Computed values

DFT-HSE06 gives CdGaBiTe in R3m (keeping the CdGaSbTe lattice) a computed band gap of 0.0 eV.
BLYP gives Zr$_3$Ir$_2$Si$_4$ in C2/m an electronic DOS in a window of about ±0.2 eV centered on the Fermi energy of 0.450 states/eV per atom.
HSEsol predicts that Sr5BiPO2 in Cm (on the lattice of Ba5BiPO2) has a computed band gap of 1.1 eV.
PET-OMat-S (machine-learned potential) predicts that Cu$_4$PtAl$_5$ in P4/mmm has a formation energy of -0.3 eV atom⁻¹.
DFT-HSE06 gives Ba2Se3 in P-1 a V/N of 34 Å^3/atom.
BEEF-vdW gives MgPbSnS$_3$ in P3m1 a m$_e$* of 0.32 m_e.
r2SCAN-L predicts that Ta$_5$Al$_6$ in Cmmm has an electronic DOS in a window of about ±0.4 eV centered on the Fermi energy of 0.504 states/eV per atom.
PET-OMat-S (machine-learned potential) gives La2Mn2CSi2 in C2/m a formation energy of -0.6 eV atom⁻¹.
DFT-r2SCAN gives La2Mn2CGa2 in C2/m an electronic DOS in a window of about ±0.2 eV centered on the Fermi energy of 0.697 states/eV per atom, a spin polarization ratio near the Fermi energy of -16.88 % and a maximum spin magnetic moment on a single atom of 2.760 μB.
DFT-PBEsol gives NbWCo$_{10}$ in P312 (at a pressure of 1.5 GPa) a V/N of 11 Å^3/atom.
DFT-r2SCAN predicts that NaAuC$_2$ in P4/mmm has a V/N of 18 Å^3/atom.
DFT-HSE06 predicts that Ba$_3$CaHf$_2$Se$_8$ in P$\bar{3}$m1 has a V/N of 34 Å^3/atom.
PET-OMat-S (machine-learned potential) gives Hf$_2$TiW$_3$C$_2$ in P3m1 (remark: without LO-TO splitting) a top zone-centre optical mode of 633 1/cm.
HSE06+BSE gives Ca2LaNbO6 in C2/m (remark: doubtful) a ground-state direct-exciton binding energy of 0.984 eV, an E$_{opt}$ (first bright exciton) of 4.262 eV and a refractive index n at 589 nm with electron-hole interaction of 2.133.
DFT-PBEsol gives Zn$_6$GaAl in Cmmm (Cmmm site ordering) a formation energy of 0.0 eV atom⁻¹.
DFT-HSE06 gives CaMnO$_2$ in Pmmn (at a pressure of 2 GPa) a computed band gap of 2.9 eV.